r²SCAN run on Cr3Ni7 (C2/m), (30-1) face finished: WF = 4.52 eV